According to r²SCAN+rVV10, initially bare Ru(10-10), after adsorbing 17.4 Br per nm² (0.92 nm² cell) (remark: a lower structure may exist; a rebuilt layer, which a real surface needn't reach; its electronic state is in doubt; r2SCAN+rVV10's magnetism here may be an artefact) has a Q_Bader (mean) of added Br bound to 1 Ru of -0.32 e and a mean Br-Ru bond length for added Br bonded to 1 Ru of 2.412 angstrom.